Computed values

* α-cristobalite SiO2(101) with 4.9 single silanols per nm², band of the Si-O stretch of O bonded to Hf and Si (mixed with the Hf-O stretch of O bonded to Hf and Si; one mode per cell) at the reacting site before the step Hf-O-H* + TiCl4 → Hf-O-TiCl3* + HCl (earlier: HfCl4 binds at O-H and loses Cl as HCl, then H2O replaces the grafted group's Cl with OH, releasing HCl (three times)), 1.6 nm² cell: DFT (PBEsol) mean length of the stretching bonds 1.619 Å